At the transition-state theory on ωB97M-V//r2SCAN+rVV10 level, the reaction O-H* + Ru(EtCp)2 → O-Ru(EtCp)* + EtCpH (Ru(EtCp)2 = bis(ethylcyclopentadienyl)ruthenium) at a full inhibitor layer of 2,2,6,6-tetramethyl-3,5-heptanedione (enol) (bound by Hthd + OH* → C11H19O2* + H2O; 1.4 per nm²), less one molecule per cell, on amorphous SiO2 with 4.1 OH/nm² (surface cell area 1.45 nm², p = 10 Pa) (remark: not checked against measurements; one patch of a glass that a learned potential made; the slab has a lower form; with estimated vibrations) shows a log10[k_des(product) (s⁻¹)] at 250 °C of 0.1.